First-principles data

* reaction Mo((CH3)3CN)2Cl2* + B* → Mo((CH3)3CN)2Cl* + BCl* on Mo(110): r2SCAN+rVV10//rev-vdW-DF2 (remark: the same calculation in rev-vdW-DF2 missed its lab check; the barrier may be far too high, as the path may not begin at the reactant's lowest pose) activation barrier from the separately adsorbed reactants 1.09 eV